According to SevenNet-l3i5 (machine-learned potential), InAgPd2Sc4 [#166] has a Voigt–Reuss–Hill shear modulus of 17.44 GPa, a VRH Young's modulus of 48.97 GPa, a C11 of 118.5 GPa, a C12 of 81.24 GPa, a C13 of 66.05 GPa and a C33 of 106.3 GPa.
According to MACE-MPA-0 (machine-learned potential), HfFePtAl [F-43m] has a Voigt–Reuss–Hill shear modulus of 43.01 GPa, a VRH Young's modulus of 119.0 GPa, a C11 of 187.5 GPa, a C12 of 161.2 GPa, a C44 of 89.79 GPa and a Poisson's ratio (Voigt–Reuss–Hill average) of 0.383.